We ran r2SCAN on YNi<sub>6</sub>P<sub>4</sub> in P-6m2 and found that its 4d-projected local density of states at the Fermi level per eV per yttrium atom is 0.24, its 3d-projected local density of states at the Fermi level per eV per nickel atom is 0.40 and its 3p-projected local density of states at the Fermi level per eV per phosphorus atom is 0.26.
We ran r2SCAN on CrPd14Sn in P4/mmm and found that its 3d-projected local density of states at the Fermi level per eV per chromium atom is 1.90, its 4d-projected local density of states at the Fermi level per eV per palladium atom is 1.19, its 5s-projected local density of states at the Fermi level per eV per tin atom is 0.11 and its 5p-projected local density of states at the Fermi level per eV per tin atom is 0.28.
When InGe<sub>6</sub>Se<sub>8</sub> in R-3 is calculated with r²SCAN+rVV10, the 5s-projected local density of states at the Fermi level per eV per indium atom is 0.017, the 5p-projected local density of states at the Fermi level per eV per indium atom is 0.022, the 4s-projected local density of states at the Fermi level per eV per germanium atom is 0.18, the 4p-projected local density of states at the Fermi level per eV per germanium atom is 0.17 and the 4p-projected local density of states at the Fermi level per eV per selenium atom is 0.42.
When La<sub>6</sub>SiSe<sub>3</sub>S<sub>2</sub> in C2/m is calculated with r²SCAN+rVV10, the 5d-projected local density of states at the Fermi level per eV per lanthanum atom is 0.59, the 4f-projected local density of states at the Fermi level per eV per lanthanum atom is 0.12, the 3p-projected local density of states at the Fermi level per eV per silicon atom is 0.13, the 4p-projected local density of states at the Fermi level per eV per selenium atom is 0.061 and the 3p-projected local density of states at the Fermi level per eV per sulfur atom is 0.041.
We ran r2SCAN on Cs<sub>3</sub>KAu<sub>3</sub> in C2/m and found that its 5d-projected local density of states at the Fermi level per eV per gold atom is 0.007.
When La<sub>5</sub>Si<sub>2</sub> in C2/c is calculated with r2SCAN, the 5d-projected local density of states at the Fermi level per eV per lanthanum atom is 0.98, the 4f-projected local density of states at the Fermi level per eV per lanthanum atom is 0.092 and the 3p-projected local density of states at the Fermi level per eV per silicon atom is 0.27.
We ran r2SCAN on ScMg<sub>2</sub>In<sub>4</sub> in Cmmm and found that its 3d-projected local density of states at the Fermi level per eV per scandium atom is 0.80, its 5s-projected local density of states at the Fermi level per eV per indium atom is 0.057 and its 5p-projected local density of states at the Fermi level per eV per indium atom is 0.34.
We ran r2SCAN on Ta4W3Fe in Pmmm and found that its 5d-projected local density of states at the Fermi level per eV per tantalum atom is 0.33, its 5d-projected local density of states at the Fermi level per eV per tungsten atom is 0.46 and its 3d-projected local density of states at the Fermi level per eV per iron atom is 0.53.